- Co_Zn at the 180° (213̄0) domain wall in wurtzite ZnO, IDB*, kink density 1 per 2.5 cells, wall displacement via kink migration, charge 0, wall coverage one defect per 89 Å²: HSE06 on r²SCAN+rVV10 geometries (remark: not checked against measurements) defect binding energy at the domain wall, where positive values favor binding 0.000 eV, absolute difference in defect energy between the two domains 0.001 eV